GGA-PBEsol run on pristine Ta(110) slab, band of the bend of CH bonded to two C and two Ta (mixed with the skeletal bend at CH bonded to two C and two Ta; the 8th highest in wavenumber of 9 such; one mode per cell) at the reacting site after the step RuCp2 → Ru(C5H5)* + C5H5*, supercell cross-section 1.2 nm² (remark: such values missed their lab check in r2SCAN+rVV10; the product may have lower forms) finished: harmonic wavenumber = 743 cm-1
rev-vdW-DF2 on r²SCAN+rVV10 geometries run on non-crystalline TiO2, reaction Ti-O + CH3OH → Ti-OCH3 + H-O of one molecule with one Ti-O bond, site selected for a low-lying product state, Ti–O distance 1.93 Å, first shell of 5 O for the attacked Ti and 2 Ti for the leaving O, Ti–O–Ti = 155° (remark: the same calculation in r2SCAN+rVV10 missed its lab check on reaction energies; a learned potential made the glass; other bonds change too; the search is unsure in glasses with a metal; the attacked bond doesn't fully break; includes a lasting rearrangement of the glass) finished: reaction energy (from the free gas and the empty glass, negative if favourable) = 0.04 eV
PBE0-D3(BJ)//ωB97X-D3(BJ) run on RuF5·HN(CH3)2 adduct preceding gas-phase protolysis to Ru(N(CH3)2)F4 and HF, spin multiplicity 4 (remark: not checked against measurements) finished: enthalpy at 298 K relative to the separated reactants = -240.5 kJ/mol
harmonic transition-state theory on r²SCAN+rVV10//rev-vdW-DF2 run on the reaction NiCl2* → NiCl* + Cl* on Al/Ni-terminated NiAl(110) precovered with 5.3 C2H5 per nm², 0.94 nm² cell (remark: the same calculation in rev-vdW-DF2 missed its lab check on clean surfaces' barriers; an adsorbed state may be short-lived; the layer rearranges into a lower form than its reference; the layer has a lower arrangement that the search missed; the saddle has no imaginary mode on a rigid slab; counts from the reactant's rearranged layer; the top may be too high, as its layer is in a higher form than the reactant's) finished: log10 of the backward rate constant in s⁻¹ (300 °C, per site at unit coverages) = 3.8
optB88-vdW//rev-vdW-DF2 run on MoO2I2* + Si* → MoO2I* + SiI* on Mo(110) predosed to 10.7 Si per nm², cell cross-section 1.12 nm^2 (remark: the same calculation in rev-vdW-DF2 missed its lab check on clean surfaces' barriers; a lower path, on which other bonds change too, may exist; only an estimate, as no saddle converged; a reactant or product has no intact minimum; further bonds break past the saddle) finished: energy of the transition state less that on the clean surface, both relative to the gas = 2.77 eV
r²SCAN run on As on Si sites at the (211) twin boundary in C11b WSi2, Si substitutional site, 2.0 Å off the boundary plane, 1 solute/0.85 nm² (remark: not checked against measurements) finished: segregation energy from a substitutional site in bulk WSi2 (negative if bound) = 0.04 eV
DD-PBE0 on HSE06 geometries run on rutile germanium dioxide, Rh atom occupying a Ge lattice site, charge +1, spin 1, about D2h symmetry, nucleus: Rh with 6 O at 1.91 to 1.92 Å, part of the defect and with the most spin finished: net spin on the atom (in its Voronoi cell) = 1.091 electrons
r²SCAN run on vacant oxygen site near the boundary between amorphous Al2O3 and the (-201) face of β-phase Ga2O3, 5.0 Å into the amorphous Al2O3 from interface 1, at a site bonded to 3 Al, Fermi level at the VBM of β-Ga2O3, against O2 molecules (remark: one site in one model; a lower structure may be missing; not checked against measurements) finished: formation energy (charge +2) = -0.88 eV
PBEsol on rescaled r²SCAN geometries run on molybdenum phosphide [P-6m2, hexagonal], O bound to the Mo vacancy, 2 Mo and 4 P around the oxygen atom (remark: not checked against measurements) finished: binding energy of interstitial O to the vacancy (positive if they attract, without zero-point energy) = 1.10 eV, binding energy of interstitial O to the vacancy (positive if they attract, with zero-point energy from r2SCAN) = 1.12 eV
r²SCAN-D4/SMD//B3LYP-D4 run on the aqueous cleavage of the Ti-O bond of Ti(OH)3-OTi(OH)3 (a cluster model of TiO2) by HF, 2 further explicit waters, etchant at 1 mol/L, a path on which the metal first binds the new group (remark: this method missed its lab check; the change with temperature is unreliable; the metal has fewer neighbors than in many solids, so may react far more easily than its film; the metal may hold too few waters; ωB97M-V's barriers on metals are below measured ones; forms with a further bridge, which can be much lower, were left out) finished: log10 of the Eyring rate per bond in s⁻¹ (80 °C, 1 mol/L of etchant) = 4.1
r²SCAN run on Cl substituting for Co at the coincidence interface of B20 CoSi(001) with bcc Ta(110), one solute atom per 1.15 nm², matched at 6:15 surface cells, rotated by 1°, Ta strained by 2.7% and -3.2% (remark: not checked against measurements; an idealized interface, with no sites tried inside the Ta; r2SCAN probably overstates its magnetism; the host has moments that may be an artifact; the interface was relaxed in a higher electronic state; the conductor would break within itself first) finished: free-surface segregation energy from a substitutional site in bulk CoSi (negative if bound) (solute on the CoSi fracture surface) = -7.76 eV
TASK run on N vacancy plus O close to the interface between Si3N4 and a polar face of Al0.25Ga0.75N, in Al0.25Ga0.75N, 1.4 Å from the metal-polar Al0.25Ga0.75N(0001)/Si3N4 interface (no. 1) (remark: one site in one model; shallow levels aren't counted) finished: stable charge across the gap of Al0.25Ga0.75N = 1 e
ωB97M-V//ωB97X-D3(BJ) run on abstraction reaction IrF6 + GeH3 → IrF5 + GeH3F in the gas phase (remark: this method missed its lab check on transition metals' reaction enthalpies; a ground state's spin is unsure; strong spin-orbit coupling is left out) finished: reaction enthalpy at 298 K = -225.2 kJ/mol, Gibbs energy of reaction at 100 °C and 1 bar = -238.6 kJ/mol, Gibbs energy of reaction at 200 °C and 1 bar = -241.8 kJ/mol, Gibbs energy of reaction at 300 °C and 1 bar = -244.8 kJ/mol, Gibbs energy of reaction at 400 °C and 1 bar = -247.8 kJ/mol
r²SCAN+rVV10 run on α-cristobalite SiO2(101) slab terminated by 4.9 single Si–OH groups per nm² of surface, etch step (*O)SiF2(CH3) + HF(g) + NH3(g) → *OH + NH3(g) + SiF3(CH3)(g) (HF breaking the last Si-O back bond, with NH3 as the proton's relay), supercell cross-section 1.63 nm² finished: change in the cell's outward dipole (after the step, with any gaseous product gone, from the surface before the step) = -0.03 e Å
RPBE//r²SCAN+rVV10 run on adsorbate-free GaSb(110), etch step *SbH + HF(g) → F (on 1 Ga) + *SbH-H (HF splitting its H-F bond; once the site has reacted with 1 HF), supercell cross-section 1.58 nm² (remark: not checked against measurements) finished: adsorption energy before reaction (negative if bound) = -0.26 eV, reaction energy (from the separated reactants to the product) = 0.18 eV, energy of the same dissociation (from the separated reactants to its lowest product found, which may be bonded otherwise than in the equation) = -0.12 eV
HSE run on HfO2 [Pca21], W on Hf's site, net spin 0 μB at charge -4 and 1 μB at charge -5 (remark: one charge is never the lowest (negative U); an unsure charge correction; such values missed their lab check) finished: emission width at 0 K (hole capture at charge -5) = 0.49 eV
r²SCAN with semicore states run on In-Zn-O in the amorphous phase (In:Zn at. ratio 5:1), O atom (bonded to 3 In at 2.00 to 2.12 Å), quenched, defect-free, sample ID 6 (remark: such values missed their lab check; a learned potential made the glass) finished: quadrupole coupling C_Q of ¹⁷O = 3.65 MHz
rev-vdW-DF2 run on α-Al2O3 (surface orientation (1-102), no adsorbates), ordered monolayer of the amine C8H19N (R-NH2 → RNH2*, R = octyl), 1-molecule cell, 4.11 molecules/nm² (remark: this kind of calculation missed its lab check; such tilts were far too large) finished: tilt of the tails from the surface normal = 46 degrees
LDA run on wurtzite ZnO with Be on 8.33% of the cation sites, (0001) film at -2% biaxial strain, one quasi-random Zn44Be4O48 cell, uniform polarization reversal through the layered hexagonal structure (remark: not checked against measurements) finished: switching barrier = 342.3 meV per formula unit, energy of the reversed state relative to the start, with the dopants left in place = 0.1 meV per formula unit, spontaneous polarization (half the charge switched along c) = 99.7 μC/cm²
r²SCAN+rVV10 run on layered hexagonal (held flat) AlN with Mg on 16.7% of the cation sites and Ti on 16.7% of the cation sites, clamped to the wurtzite phase's (0001) plane at +3% biaxial strain, one quasi-random Al32Mg8Ti8N48 cell finished: effective coordination number of Al = 4.2, mean bond length of Al = 1.914 Å, effective coordination number of Mg = 4.6, mean bond length of Mg = 2.042 Å, effective coordination number of Ti = 4.4, mean bond length of Ti = 1.950 Å
HSE run on interstitial oxygen near the interface between amorphous Al2O3 and the underlying amorphous InGaZn4O7, host a-Al2O3, depth from interface 1: 0.1 Å, bonded neighbors: 2 O at q = +2, 2 Al and 3 Zn at q = -2 (remark: one site in one model; a metastable level; the defect moves or rebonds away from this site; not converged with the cell's size; this method missed its lab check) finished: transition level above valence band of amorphous InGaZn4O7 (0/-1) = 1.46 eV, transition level below conduction band of amorphous InGaZn4O7 (0/-1) = 1.01 eV, transition level above valence band of amorphous Al2O3 (0/-1) = 1.32 eV, transition level below conduction band of amorphous Al2O3 (0/-1) = 4.12 eV
r²SCAN run on wurtzite AlN [P63mc], Li on Al's site next to Si on Al's site, charge -1 (remark: such values missed their lab check, which had only other elements) finished: initial-state Al 2p binding-energy shift from the perfect crystal (one atom 2.6 Å from the defect's centre, the lower in value of 2 sorts there) = -0.57 eV, initial-state Al 2p binding-energy shift from the perfect crystal (one atom 2.6 Å from the defect's centre, the higher in value of 2 sorts there) = -0.46 eV, initial-state Al 2p binding-energy shift from the perfect crystal (one atom 2.7 Å from the defect's centre) = -0.47 eV, initial-state Al 2p binding-energy shift from the perfect crystal (mean over 2 atoms 3.4 Å from the defect's centre) = -0.78 eV, initial-state Al 2p binding-energy shift from the perfect crystal (mean over 2 atoms 4.0 Å from the defect's centre) = -0.79 eV, initial-state Al 2p binding-energy shift from the perfect crystal (mean over 2 atoms 4.1 Å from the defect's centre) = -0.84 eV
RPBE//r²SCAN+rVV10 run on β-phase Si3N4(0001) at coverages of 6.0 NH2 nm⁻² and 6.0 NH nm⁻², reaction Si-N-H* + TaCl5 → Si-N-TaCl4* + HCl (next cycle's ligand exchange; following N-H* + SiCl4 → N-SiCl3* + HCl and then N-SiCl3* + NH3 → N-SiCl2(NH2)* + HCl and then N-SiCl2(NH2)* + NH3 → N-SiCl(NH2)2* + HCl and then N-SiCl(NH2)2* + NH3 → N-Si(NH2)3* + HCl; the grafted Si is bonded to one NH of the surface), slab area 1.50 nm² per cell (remark: r2SCAN+rVV10 missed its lab check on barriers; a higher saddle may lie on the way) finished: activation barrier (from the adsorbed state) = 1.23 eV, transition-state energy (relative to the separated reactants) = 0.61 eV, reverse barrier (largest rise from a minimum to a saddle) = 0.66 eV, overall barrier (largest rise from any state to a later one, desorption included) = 1.23 eV
ωB97M-V/SMD//B3LYP-D4 run on acid-promoted Si-O bond cleavage of Si(CH2CH2CF3)(OH)2-OSiH3 by H3O⁺ in aqueous solution, a cluster model for low-k dielectrics and silane monolayers, 3 added explicit waters, c(etchant) = 1 mol/L, along the associative path (remark: this method missed its lab check; probably too high, as the hydronium must stay beside the bond) finished: Gibbs energy barrier at 25 °C (largest rise from the reactants or any minimum reached first) = 97.2 kJ/mol, log10 of the Eyring rate per bond in s⁻¹ (25 °C, 1 mol/L of etchant) = -4.2, log10 of the second-order Eyring rate constant per bond in L mol⁻¹ s⁻¹ (25 °C, dilute limit) = -4.2